Simulation summary

Within r2SCAN meta-GGA, Cd₂InAlO₅ (No. 194) is found to have an atomic volume of 13.1 Å^3/atom.